crystal; space group; case; theory; remark; result
reaction Ti(N(CH3)2)3(Cp)* → Ti(N(CH3)2)3* + (Cp)* on Si-terminated C54-TiSi2(111) precovered with 2.8 (Cp) per nm²; -; lateral cell area: 1.82 nm²; rev-vdW-DF2; this method missed its lab check on clean surfaces' barriers; "activation barrier from the adsorbed reactant 2.76 eV; energy of the transition state relative to the gas-phase reactant 2.07 eV"
α-quartz silicon dioxide; P3221, #154; substitutional aluminum impurity at the silicon site complexed with a substitutional sulfur impurity at the oxygen site, charge +2, spin 1/2, about C1 symmetry, nucleus: Al with 4 O at 1.66 to 1.92 Å and 1 Si at 2.62 Å, part of the defect, 3.57 Å from the atom with the most spin; PBEsol on HSE06 geometries; the sign means little, as η is near 1; quadrupole coupling eQVzz/h of ²⁷Al 18.3 MHz
aluminium nitride (AlN); -; substitutional boron impurity at the aluminum site complexed with a substitutional lithium impurity at the aluminum site, charge 0, spin 1, about C1 symmetry, nucleus: N with 1 B at 1.61 Å, 2 Al at 1.96 to 1.98 Å and 1 Li at 2.33 Å, with the most spin; PBEsol on HSE06 geometries; -; "isotropic ¹⁴N hyperfine coupling a 8.93 MHz; axial ¹⁴N hyperfine coupling b (A∥ = a + 2b) 14.7 MHz; quadrupole coupling eQVzz/h of ¹⁴N 3.75 MHz; net spin on the atom (in its Voronoi cell) 0.633 electrons"
monoclinic gallia; -; substitutional beryllium impurity at the gallium site complexed with a substitutional lithium impurity at the gallium site, charge -2, spin 1/2, on the Ga site with 4 O at a mean 1.84 Å and the Ga site with 6 O at a mean 2.00 Å, about C1 symmetry, nucleus: Ga with 4 O at 1.81 to 1.86 Å, 3.37 Å from the atom with the most spin; PBEsol on HSE06 geometries; -; "quadrupole coupling eQVzz/h of ⁶⁹Ga -19.5 MHz; net spin on the atom (in its Voronoi cell) -0.001 electrons"
H3O⁺-mediated Mo–O bond hydrolysis in MoO2(OH)–OMoO2OH (MoO3 cluster model) in aqueous solution; -; no further explicit waters, etchant at 1 mol/L, hydrolysis; LC-ωPBE-D3(BJ)/SMD//B3LYP-D4; "this method missed its lab check; the change with temperature is unreliable; rough, as its top isn't a saddle; the metal has fewer neighbors than in many solids, so may react far more easily than its film; the metal may hold too few waters; with so few waters the barrier may be far off; ωB97M-V's barriers on metals are below measured ones; forms with a further bridge, which can be much lower, were left out"; "log10 of the Eyring rate per bond in s⁻¹ (80 °C, 1 mol/L of etchant) 5.8; log10 of the Eyring rate per bond in s⁻¹ (160 °C, 1 mol/L of etchant) 5.8"
oxygen–nitrogen-vacancy complex in the vicinity of the Si(001)–Si2N2O interface; -; located in Si, interface 1 at a distance of 0.2 Å; hybrid DFT (HSE06); one site in one model; "net spin moment (charge state 0) 1 μB; length of the O atom's shortest bond, to Si (charge state 0) 1.636 Å; intrinsic atomic orbital (IAO) charge of the O atom (charge state 0) -0.90 e; largest Hirshfeld spin of one atom, on Si (charge state 0) 0.40 μB"
monoclinic hafnium dioxide; P21/c, #14; substitutional iridium impurity at the hafnium site, charge -2, spin 1/2, about C1 symmetry, nucleus: Hf with 7 O at 2.04 to 2.30 Å, 3.59 Å from the atom with the most spin; r²SCAN on HSE06 geometries; this charge is never the stable one; net spin on the atom (in its Voronoi cell) 0.008 electrons
hafnon (hafnium orthosilicate); -; substitutional antimony impurity at the hafnium site, charge state 0, S = 1/2, approximately D_2d symmetry; PBEsol on HSE06 geometries; this charge is never the stable one; "net spin on all the Hf atoms 0.00 electrons; net spin on all the O atoms 0.64 electrons; net spin on all the Sb atoms 0.32 electrons; net spin on all the Si atoms 0.03 electrons"
gaseous Ir(acac)(C4H6); -; name: (acetylacetonato)(butadiene)iridium; binary-encounter-Bethe (BEB) theory on G0W0 levels//ωB97X-D3(BJ); not checked against measurements; "total electron-impact ionization cross section at 50 eV 33.6 Å²; total electron-impact ionization cross section at 70 eV 35.3 Å²; total electron-impact ionization cross section at 100 eV 34.4 Å²; total electron-impact ionization cross section at 200 eV 27.4 Å²; total electron-impact ionization cross section at 500 eV 16.2 Å²; total electron-impact ionization cross section at 1000 eV 9.81 Å²"
SnO2 (tetragonal, P42/mnm) with 1.04% S occupancy of the O site (5.7×10²⁰ cm⁻³); -; q = 0 dopants in a periodic supercell, undoped-host r2SCAN lattice parameters, site symmetry C_s, scalar-relativistic; TASK on r²SCAN geometries; "not checked against measurements; another form is close in energy, and other methods may prefer it"; dopant scattering potential for electrons (rms matrix element times cell volume, between states 0.57 Å⁻¹ apart and 1.07 eV from the band edge) 28 eV Å³
hydroxylated wurtzite ZnO(0001), with 5.6 bridging OH per nm²; -; "Zn atom (in C2H5Zn; bonded to C, and to 2 O of the surface) of reacted ZnEt2 (split into C2H5Zn (on O) and C2H5 (on Zn)), coverage 0.92 per nm²"; r²SCAN ΔSCF on r²SCAN+rVV10 geometries; "its lab check passed, but had no case like this; the slab has an unscreened polarization field; the slab's own field lowers the top's lines by roughly 0.2 eV against the substrate's; other products may be lower"; "core-level Zn 2p3/2 binding-energy shift (relative to the substrate's own line) 0.73 eV; initial-state part of the Zn 2p3/2 shift (relative to the substrate's own line) 0.61 eV"
amorphous In-Zn oxide (In:Zn = 1:3); -; Zn atom (bonded to 4 O at 1.90 to 2.03 Å), defect-free, quenched sample 6; HSE06 on r²SCAN geometries; "such values missed their lab check; a learned potential made the glass"; quadrupole coupling C_Q of ⁶⁷Zn 26.8 MHz